Computed values

At the DFT (PBEsol) level, ScLiSe2 (space group R3m) shows a CBM effective mass of 0.79 m_0.

At the HISS level, MgCaSrAs2 (space group Cmc21) shows a CBM effective mass of 0.33 m_0.

According to DFT (r2SCAN), NaK2P (space group Fm-3m) has a CBM effective mass of 0.14 m_0.

According to DFT (PBEsol), ordered BaSe0.25Te0.75 (space group Pmmm) (remark: doubtful) has a CBM effective mass of 0.36 m_0.

At the DFT (r2SCAN) level, AuAlSeTe (space group I212121) shows a CBM effective mass of 0.09 m_0.

At the hybrid DFT (HSE06) level, ordered Rb1.5K0.5Se (space group P-4m2) shows a CBM effective mass of 0.33 m_0.

According to DFT (r2SCAN), KInC2O6 (space group R-3) (remark: doubtful) has a CBM effective mass of 0.89 m_0.

At the TASK level, Al3B2P5 (space group R3m) shows a CBM effective mass of 0.34 m_0.

According to DFT (r2SCAN), In4SiGe3O14 (space group P1) (remark: doubtful: the cell isn't fully relaxed) has a CBM effective mass of 0.29 m_0.

According to DFT (r2SCAN), IrCuGeS4 (space group Imma) has a CBM effective mass of 0.43 m_0.

According to HISS, Mg2CdSTe2 (space group C222) has a CBM effective mass of 0.18 m_0.

According to DFT (PBEsol), InTlCl3 (space group R3) has a CBM effective mass of 0.49 m_0.